Simulation summary

Within r2SCAN meta-GGA, SnPtPdY in F-43m, No. 216 is found to have an electrons per atom (filled shells, Y 4d) of 2.1, a band centre from the Fermi level (filled shells, Y 4d) of -3.18 eV, an electrons per atom (filled shells, Pd 4d) of 9.4, a band centre from the Fermi level (filled shells, Pd 4d) of -3.14 eV, an electrons per atom (filled shells, Pt 5d) of 9.0 and a band centre from the Fermi level (filled shells, Pt 5d) of -3.41 eV.
ZnBa2TeSe5 in Cmc21, No. 36 was studied in r²SCAN+rVV10, where its electrons per atom (filled shells, Te 5p) equals 3.2, its electrons per atom (filled shells, Se 4p) equals 5.0 and its band centre from the valence band top (filled shells, Se 4p) equals -1.86 eV.